| crystal | symmetry | system | method | result |
|---|---|---|---|---|
| Ga2In2IrCa | Pmma, no. 51 | - | r2SCAN meta-GGA | mean atomic volume 20.6 Å³/atom |
| Ni2Li3F7 | Cmc21, no. 36 | - | r2SCAN+U shifted to the HSE06 gap | lowest photon energy with direct absorption coefficient α_dir ≥ 1 μm⁻¹ 6.51 eV; calculated onset energy in excess of the band gap Eg 0.15 eV; lowest photon energy with direct absorption coefficient α_dir ≥ 10 μm⁻¹ 6.97 eV; direct absorption coefficient at 589 nm 0.00 per μm; ideal solar cell efficiency for a 0.5 μm thick absorber with direct absorption only 0.0 % |
| Pd6GaSn | P4/mmm | 119Sn Mössbauer spectrum | r2SCAN meta-GGA | isomer shift at Sn nuclei (CaSnO3 or SnO2 standard) 1.66 mm/s; ΔEQ(Sn) -0.05 mm/s; electric field gradient (EFG) Vzz at tin nuclei 0.55 ×10²¹ V/m²; quadrupole asymmetry parameter for tin 0.00 |
| MgCa4Si2N6 | Fddd, no. 70 | - | r2SCAN meta-GGA | stiffness coefficient c44 57.7 GPa; stiffness coefficient c55 33.0 GPa; stiffness coefficient c66 33.8 GPa |
| Sn2Co2Hf7 | Imm2, no. 44 | - | r2SCAN meta-GGA | occupation n_5d per Hf atom 3.0; occupied Hf 5d band center relative to the Fermi level -1.94 eV; occupation n_3d per Co atom 7.9; occupied Co 3d band center relative to the Fermi level -2.24 eV; occupation n_5s per Sn atom 1.4; occupied Sn 5s band center relative to the Fermi level -7.72 eV |
| Na2Ni(CO3)(PO4) | P1 | - | r2SCAN+U | average QTAIM atomic volume of Na 8.4 Å^3; average QTAIM atomic volume of Ni 8.3 Å^3; average QTAIM atomic volume of C 3.3 Å^3; average QTAIM atomic volume of P 2.8 Å^3; average QTAIM atomic volume of O 15.6 Å^3 |
| La2InSe | Cmcm | - | r2SCAN+rVV10 | volume-normalized absorption cross section of a small nanosphere in water (400–700 nm) 26 μm²/μm³; volume-normalized absorption cross section of a small nanosphere in water (700–1350 nm) 9.6 μm²/μm³ |
| Rh2ZrHf3 | P4mm, no. 99 | - | r2SCAN meta-GGA | DOS at EF with SOC 0.68 per eV per atom; SOC-corrected cohesive energy 6.33 eV atom⁻¹ |